W3Si4 (I4/mmm, No. 139), (100) surface, 7.9 Å thick
functional: v2-sregTM
density of electronic states g(E) within roughly 0.2 eV on either side of the Fermi level: 0.544 states/eV per atom

ZnCa (Pm-3m, No. 221), (110) surface, 15.3 Å thick
functional: hybrid DFT (HSE06)
density of electronic states g(E) within roughly 0.2 eV on either side of the Fermi level: 0.632 states/eV per atom

Al (Fm-3m), (001) surface, 10.0 Å film
functional: DFT-LDA
density of electronic states g(E) within roughly 0.2 eV on either side of the Fermi level: 0.445 states/eV per atom

Y2IrSi2 (P4/mbm)
functional: DFT (PBEsol)
density of electronic states g(E) within roughly 0.2 eV on either side of the Fermi level: 0.495 states/eV per atom

HfNbCSn (P63mc), (11-20) surface, 8.1 Å film
functional: mBEEF
density of electronic states g(E) within roughly 0.2 eV on either side of the Fermi level: 0.477 states/eV per atom

Fe2Co2Al (R-3m), (0001) surface, 12.3 Å film
functional: DFT (r2SCAN)
density of electronic states g(E) within roughly 0.2 eV on either side of the Fermi level: 0.515 states/eV per atom
electron spin polarization in an energy window around EF: -32.72 %
max. atomic spin moment ms: 3.042 Bohr magnetons

CoTeBr (Pmmn, No. 59), two-dimensional structure, 1L
functional: PBEsol+SOC
density of electronic states g(E) within roughly 0.2 eV on either side of the Fermi level: 0.509 states/eV per atom
max. atomic spin moment ms: 0.000 Bohr magnetons

SnNi2Y2 (Immm, No. 71), (010) surface, 11.1 Å thick
functional: DFT (PBEsol)
density of electronic states g(E) within roughly 0.2 eV on either side of the Fermi level: 0.735 states/eV per atom

Sc3Zr (P-6m2)
functional: HISS
density of electronic states g(E) within roughly 0.2 eV on either side of the Fermi level: 1.435 states/eV per atom
⟨vF⟩: 2.350 10⁵ m/s

MnCaSb2 (P4/nmm, No. 129), (101) surface, 11.9 Å thick
functional: optB86b-vdW
remark: not the ground state
density of electronic states g(E) within roughly 0.2 eV on either side of the Fermi level: 0.573 states/eV per atom
electron spin polarization in an energy window around EF: -14.67 %
max. atomic spin moment ms: 2.754 Bohr magnetons

In3MgBa, (100)-oriented slab, t ≈ 7 Å, outermost In atoms replaced with Al
functional: optPBE-vdW
density of electronic states g(E) within roughly 0.2 eV on either side of the Fermi level: 0.733 states/eV per atom

BiHfMg (P4/nmm, No. 129), (100) surface, 10.8 Å thick
functional: DFT (PBEsol)
density of electronic states g(E) within roughly 0.2 eV on either side of the Fermi level: 0.497 states/eV per atom

SrNi2Sb2 (P4/nmm), (100) surface, 6.7 Å film
functional: DFT (r2SCAN)
density of electronic states g(E) within roughly 0.2 eV on either side of the Fermi level: 0.731 states/eV per atom

SnNi2La2 (P4/mbm, No. 127), (100) surface, 7.5 Å thick
functional: hybrid DFT (HSE06)
remark: doubtful
density of electronic states g(E) within roughly 0.2 eV on either side of the Fermi level: 0.557 states/eV per atom

Mn2YGe2 (I4/mmm, No. 139), (100) surface, 3.9 Å thick
functional: hybrid DFT (HSE06)
density of electronic states g(E) within roughly 0.2 eV on either side of the Fermi level: 0.329 states/eV per atom
electron spin polarization in an energy window around EF: -7.34 %
max. atomic spin moment ms: 3.959 Bohr magnetons

YRhZn (P-62m)
functional: hybrid DFT (HSE06)
density of electronic states g(E) within roughly 0.2 eV on either side of the Fermi level: 0.409 states/eV per atom

RhIrLaAs2 (P4/nmm, No. 129), (100) surface, 8.6 Å thick
functional: HISS
density of electronic states g(E) within roughly 0.2 eV on either side of the Fermi level: 0.240 states/eV per atom

SnPt2Y (P63/mmc, No. 194), (10-10) surface, 11.7 Å thick
functional: DFT (r2SCAN)
density of electronic states g(E) within roughly 0.2 eV on either side of the Fermi level: 0.450 states/eV per atom

Ga2Ni2LaMg (P-3m1, No. 164), (11-20) surface, 6.3 Å thick
functional: DFT-LDA
density of electronic states g(E) within roughly 0.2 eV on either side of the Fermi level: 0.832 states/eV per atom

GaZn4Au (P4/mmm, No. 123), (110) surface, 4.8 Å thick
functional: mTASK
remark: doubtful
density of electronic states g(E) within roughly 0.2 eV on either side of the Fermi level: 0.343 states/eV per atom

GeSiC (I41md, No. 109), (100) surface, 10.0 Å thick
functional: DFT (r2SCAN)
density of electronic states g(E) within roughly 0.2 eV on either side of the Fermi level: 0.251 states/eV per atom

Ti2TaMn (P4/mmm)
functional: HISS
density of electronic states g(E) within roughly 0.2 eV on either side of the Fermi level: 0.484 states/eV per atom
⟨vF⟩: 4.544 10⁵ m/s

WRhPt (I4mm), (110) surface, 9.7 Å film
functional: DFT-LDA
density of electronic states g(E) within roughly 0.2 eV on either side of the Fermi level: 1.050 states/eV per atom

Rh4Zr3Mg (R-3m, No. 166), (11-20) surface, 4.6 Å thick
functional: DFT (r2SCAN)
density of electronic states g(E) within roughly 0.2 eV on either side of the Fermi level: 0.691 states/eV per atom

NbTi3C2N2 (R3m, No. 160)
functional: hybrid DFT (HSE06)
density of electronic states g(E) within roughly 0.2 eV on either side of the Fermi level: 0.302 states/eV per atom

WNb2TaC4 (R3m, No. 160), (11-20) surface, 7.8 Å thick
functional: rev-vdW-DF2
density of electronic states g(E) within roughly 0.2 eV on either side of the Fermi level: 0.455 states/eV per atom

Zr2Mg, (10-11)-oriented slab, t ≈ 14 Å, outermost Mg atoms replaced with Ca
functional: DFT (PBEsol)
density of electronic states g(E) within roughly 0.2 eV on either side of the Fermi level: 1.104 states/eV per atom

AlInPd2 (P4/mmm, No. 123), (110) surface, 8.6 Å thick
functional: hybrid DFT (HSE06)
density of electronic states g(E) within roughly 0.2 eV on either side of the Fermi level: 0.290 states/eV per atom

PdPtSi2 (P21/m, No. 11), (010) surface, 5.3 Å thick
functional: DFT-LDA
density of electronic states g(E) within roughly 0.2 eV on either side of the Fermi level: 0.413 states/eV per atom

Au3In2Sb (Cmcm), (010) surface, 3.7 Å film
functional: DFT (PBEsol)
density of electronic states g(E) within roughly 0.2 eV on either side of the Fermi level: 0.491 states/eV per atom

Cu2FeSc8 (C2/m, No. 12), (110) surface, 8.9 Å thick
functional: DFT (PBEsol)
density of electronic states g(E) within roughly 0.2 eV on either side of the Fermi level: 1.187 states/eV per atom

Mg2Si (P4/nmm, No. 129), (100) surface, 10.3 Å thick
functional: DFT (PBEsol)
density of electronic states g(E) within roughly 0.2 eV on either side of the Fermi level: 0.363 states/eV per atom